{"formula": "an isolated pair of neutral N and Ca atoms", "case": "lowest electronic state found, relative to the separate atoms", "xc": "scalar-relativistic CCSD(T)", "remark": "not checked against measurements; less sure, as one determinant describes the pair poorly", "interaction potential at an internuclear distance of 0.9 Å [eV]": 41.00}
{"formula": "N dangling bond (back-bonded to two Si) near the nitrided SiO2/Si(001) interface", "case": "1.9 Å into the amorphous SiO2 from interface 2, total charge 0, reaction: N-H → bare N + H on a nearby anion", "xc": "DFT (r2SCAN)", "remark": "one path at one site in one model; not checked against measurements", "activation barrier in the forward direction [eV]": 3.09, "back-reaction barrier, E_b,rev [eV]": 0.64, "reaction energy [eV]": 2.44}
{"formula": "Ge(OH)3-SiH3 + CH3C(O)OOH reaction in water (Ge-Si bond oxidation, cluster model of SiGe)", "case": "3 further explicit waters, etchant at 1 mol/L, multistep oxidation", "xc": "PBE0-D3(BJ)/SMD//B3LYP-D4", "remark": "this method missed its lab check; in ωB97M-V/SMD it lies below a neighboring minimum, so is no barrier from that side", "ΔG(TS3, Ge–Si cleavage) vs. separated reactants at 25 °C [kJ/mol]": 69.8}
{"formula": "Nb overlayer of adatoms on Si-terminated NbSi2(10-12)", "case": "1.53 nm² cell", "xc": "RPBE//rev-vdW-DF2", "remark": "not checked against measurements; the surface itself rearranges; may be far too high, as forms that rebuild the surface were set aside", "average formation energy per adsorbate with respect to solid Nb, 6.5 adsorbates/nm² [eV]": 0.09, "average formation energy per adsorbate with respect to solid Nb, 7.8 adsorbates/nm² [eV]": 0.11}
{"formula": "pair of neutral Al and Hg atoms in vacuum", "case": "lowest electronic state found", "xc": "scalar-relativistic r²SCAN", "E_HOMO at R = 0.6 Å [eV]": -6.81, "E_HOMO at R = 0.7 Å [eV]": -6.64, "E_HOMO at R = 0.8 Å [eV]": -5.87, "E_HOMO at R = 0.9 Å [eV]": -5.33, "E_HOMO at R = 1 Å [eV]": -5.82, "E_HOMO at R = 1.1 Å [eV]": -5.32}
{"formula": "HfO2 (hafnium oxide)", "sg": "Pca21, No. 29", "case": "Cr_i center", "xc": "hybrid DFT (HSE06)", "remark": "a lower state may be missing; less sure for a partly filled d or f shell; a charge may not be stable; an unsure finite-size correction; the carriers may be the host's own; the host's gap may be too narrow; this method missed its lab check", "(5+/4+) level relative to the valence band maximum [eV]": 0.00, "(5+/4+) level's depth below the conduction band minimum [eV]": 6.07}
{"formula": "gaseous Ru(PMe3)", "case": "name: (trimethylphosphine)ruthenium", "xc": "PBE0-D3(BJ)//ωB97X-D3(BJ)", "remark": "not checked against measurements", "vertical ionization energy [eV]": 5.63, "adiabatic IE [eV]": 5.45, "vertical electron affinity [eV]": 0.40, "electron affinity (adiabatic) [eV]": 0.50, "vertical detachment energy (VDE) of the anion [eV]": 0.36}
{"formula": "N dopant at the O site of amorphous Ga-Zn-O with cation ratio Ga:Zn = 5:1", "case": "at an O site originally bonded to Ga at 1.80 Å, Ga at 1.83 Å, Zn at 2.03 Å", "xc": "HSE06 (relaxed in HSE06)", "remark": "a learned potential made the glass; not checked against measurements, and a related check on crystals missed; one site in one model", "effective correlation energy U [eV]": -0.13}
{"formula": "CoSi", "sg": "P213", "case": "Pt on Co's site", "xc": "RPBE + defect scattering theory", "remark": "not checked against measurements; only the initial slope, as a whole at.% may add far less; may not be converged with the cell's size", "dilute-limit defect resistivity per at.% [μΩ cm per at.%]": 39.9}
{"formula": "gas-phase dissociative ionization e⁻ + GeMe3 → GeMe2 + CH3⁺ + 2 e⁻", "xc": "r²SCAN-D4//ωB97X-D3(BJ)", "remark": "not checked against measurements; a structure keeps a stray imaginary mode", "E_th (thermochemical, 0 K) [eV]": 12.21}
{"formula": "bixbyite In2O3", "sg": "Ia-3", "case": "S on O's site, net spin 0 μB at charge +4 and 1 μB at charge +3, in a metastable form at charge +4", "xc": "HISS", "remark": "the same atoms are lower as another defect; a lower electronic state was found; one charge is never the lowest (negative U); one vibration describes it poorly; such values missed their lab check", "Huang–Rhys factor S for relaxation in charge state +4 from the geometry of charge state +3": 52, "effective mode energy in charge state +4, one-dimensional +4/+3 configuration coordinate [meV]": 47, "effective mode energy in charge state +3, one-dimensional +4/+3 configuration coordinate [meV]": 27}
{"formula": "H-terminated Si(100)-(2×1), one H per surface dimer atom", "case": "reaction Si-H* + MoO2Cl2 → Si-MoO2Cl* + HCl at a full inhibitor layer of butylphosphonic acid (bound by BuPO3H2 + H* → PC4H10O3* + H2; 5.1 per nm²), less one molecule per cell,, 1.18 nm² cell, gas at 10 Pa", "xc": "transition-state theory on HSE06-D3(BJ)//r²SCAN+rVV10", "remark": "not checked against measurements; a higher saddle may lie on the way; from a constrained structure, not a true saddle; the separated products may be too high; the true top may be higher; with estimated vibrations", "base-10 logarithm of the per-site net rate in s⁻¹ at 250 °C, assuming no competing reactions": -19.0, "base-10 logarithm of the per-site net rate in s⁻¹ at 400 °C, assuming no competing reactions": -14.7, "base-10 logarithm of the per-site net rate in s⁻¹ at 550 °C, assuming no competing reactions": -11.9}
{"formula": "clean (100)-oriented TiN surface", "case": "reaction [C5H9O2]* + Ru(EtCp)2 → EtCp* + [C5H9O2]Ru(EtCp)* (Ru(EtCp)2 = bis(ethylcyclopentadienyl)ruthenium) at a full inhibitor layer of pivalic acid (bound by tBuCOOH → C5H9O2* + ½ H2; 3.9 per nm²), 1.78 nm² cell, gas at 10 Pa", "xc": "transition-state theory on optB88-vdW//r²SCAN+rVV10", "remark": "not checked against measurements; from a constrained structure, not a true saddle; its electronic state is in doubt; the final products' energy is unknown; the reference layer relaxed to a lower form; with estimated vibrations", "base-10 logarithm of the per-site net rate in s⁻¹ at 150 °C, assuming no competing reactions": -114.6, "base-10 logarithm of the per-site net rate in s⁻¹ at 250 °C, assuming no competing reactions": -92.9, "base-10 logarithm of the per-site net rate in s⁻¹ at 350 °C, assuming no competing reactions": -78.1}
{"formula": "CH2CHCHCH2 adsorbed on Ru(0001)", "case": "1.02 nm² cell", "xc": "rev-vdW-DF2", "work function for an areal density of 1.0 adsorbates per nm² [eV]": 4.50, "mean Bader partial charge summed over each adsorbate, at 1.0 adsorbates per square nanometer [e]": -0.43, "work function for an areal density of 2.0 adsorbates per nm² [eV]": 3.98, "mean Bader partial charge summed over each adsorbate, at 2.0 adsorbates per square nanometer [e]": -0.51, "work function for an areal density of 2.9 adsorbates per nm² [eV]": 3.74, "mean Bader partial charge summed over each adsorbate, at 2.9 adsorbates per square nanometer [e]": -0.54}
{"formula": "PtS2 monolayer on a polar single-layer α-In2Se3 substrate", "case": "2×2 on √3×√3 cells, rotated by 30°, the polar layer strained to fit, the polar layer's dipole away from PtS2, which lies on its sixfold side", "xc": "HSE06 on r²SCAN+rVV10 geometries", "remark": "not checked against measurements", "calculated VBM–CBM gap [eV]": 1.39}
{"formula": "H-passivated Ge(001)-(2×1) with −1.5% biaxial in-plane strain", "case": "reaction H* + H* → H2(g) (recombinative desorption) at the two atoms of one dimer (Ge-H and Ge-H), 2.48 nm² cell", "xc": "rev-vdW-DF2//r²SCAN+rVV10", "remark": "not checked against measurements", "reaction energy to the separated products [eV]": 0.96, "reaction energy, final state = products on the surface before desorption [eV]": 0.90, "energy required to desorb the gaseous product [eV]": 0.06}
{"formula": "gaseous Al(iPr)Cl2", "case": "name: dichloro(isopropyl)aluminium", "xc": "binary-encounter-Bethe (BEB) theory on Hartree-Fock orbitals with an ωB97M-V threshold", "remark": "not checked against measurements", "k_ion (Maxwellian electrons, k_BT = 2 eV) [m³/s]": 2.7e-16, "k_ion (Maxwellian electrons, k_BT = 3 eV) [m³/s]": 2.6e-15, "k_ion (Maxwellian electrons, k_BT = 5 eV) [m³/s]": 2e-14, "k_ion (Maxwellian electrons, k_BT = 10 eV) [m³/s]": 1.1e-13}
{"formula": "hydrogenated amorphous silicon carbonitride (a-SiCN:H, 39 at.% H, Si36N22C28H54 cell)", "case": "one Xe atom, at one cell's bottleneck, centred 0.98 Å from the nearest atom of the undisturbed glass, closest contact Xe to H 2.59 Å, at the transition state", "xc": "r²SCAN+rVV10", "remark": "the glass is a bond-switching model", "highest harmonic eigenfrequency of the guest with the glass immobilised [cm-1]": 120, "2nd highest harmonic vibrational wavenumber of the guest in the rigid glass [cm-1]": 100}
{"formula": "wurtzite Al0.83Sc0.17N with In on 2.08% of the cation sites", "case": "stress-free, one quasi-random Al39Sc8InN48 cell", "xc": "r²SCAN+rVV10", "effective coordination number around Al": 4.0, "mean bond length of aluminum atoms [angstrom]": 1.900, "effective coordination number around In": 4.0, "mean bond length of indium atoms [angstrom]": 2.100, "effective coordination number around Sc": 4.0, "mean bond length of scandium atoms [angstrom]": 2.064}
{"formula": "Ni2Si", "sg": "Pnma", "case": "Pt on Ni's site, the 4c Ni site whose nearest neighbor is Si at 2.32 Å", "xc": "LAK + defect scattering theory", "remark": "not checked against measurements", "Δρ_0,avg/c in the dilute limit [μΩ cm per at.%]": 4.73}
{"formula": "short-circuited SrRuO3/PbTiO3/SrRuO3 (001) capacitor with a tetragonal P4mm film and RuO2-terminated electrodes", "case": "17 cation planes thick, ending in PbO, at -1% biaxial strain, cubic perovskite SrRuO3 strained to fit the film, abrupt single-domain model", "xc": "PBEsol on r²SCAN+rVV10 geometries", "remark": "the same calculation in r2SCAN+rVV10 missed its lab check; sensitive to spin; carriers spilled into the film in r2SCAN+rVV10, so barriers and fields reflect a pinned band edge, not the interface; includes any change in the interface's bonding", "switching-induced shift of the electron injection barrier (P away from minus toward the electrode) [eV]": 1.32}
{"formula": "wurtzite Al0.67Sc0.33N alloyed with La at 16.7% of the cation sites", "case": "(0001) film at +2% biaxial strain, one quasi-random Al24Sc16La8N48 cell", "xc": "DFT-LDA", "remark": "the same calculation in HSE06 missed its lab check", "calculated VBM–CBM gap (counting any defect levels) [eV]": 2.03}
{"formula": "aqueous conversion of [CeF3(OH)(H2O)2]⁻ (trigonal prismatic, doublet) to [CeF3(OH)(H2O)3]⁻ (capped octahedral, doublet)", "case": "balanced by liquid water", "xc": "ωB97M-V/SMD//B3LYP-D4 with 12 explicit outer waters and a learned potential's vibrations", "remark": "not checked against measurements; unsure by about 10 kJ/mol", "standard-state Gibbs free energy change (25 °C) [kJ/mol]": 1.0}
{"formula": "gas-phase DI channel e⁻ + IrCl(NH2) → 2e⁻ + Ir(NH2)⁺ + Cl", "xc": "r²SCAN-D4//ωB97X-D3(BJ)", "remark": "not checked against measurements; a ground state's spin is unsure", "E_th (thermochemical, 0 K) [eV]": 12.16}